orthorhombic CoAg3 [Pmm2] was studied in r2SCAN, where its density of states within about 0.2 eV of the Fermi energy equals 0.354 states/eV per atom, its avg. Fermi velocity v_F equals 6.457 10⁵ m/s, its spin polarisation near the Fermi level equals -33.28 % and its largest local magnetic moment (spin contribution) equals 2.059 μB.

tetragonal BaPbZr2O6 [P4/mmm] (9 GPa) was studied in SevenNet-0+D3(BJ) (machine-learned potential), where its average volume per atom equals 14.2 Å³ per atom.